DFT results

F substituting for O in a stack of amorphous Al2O3 sandwiched between TaN(001) electrodes, interface 1, 2.0 Å from the electrode's outermost plane, site bonded to 2 Al and 1 Ta, 8.0×10¹³ /cm² by LAK (remark: one site in one model; not checked against measurements) -> formation energy with EF at the electrode Fermi level, relative to F2 and O2 molecules 0.75 eV